Calculated properties

Task: estimate the PBEsol result for Ca2Pd3AgGa4 (P-4m2).
Answer: near-Fermi-level density of states (DOS, window half-width ≈ 0.2 eV) 0.496 states/eV per atom

Q: What does r2SCAN give for NaBeP (P63/mmc)?
A: The average volume per atom is 17.0 A^3/atom.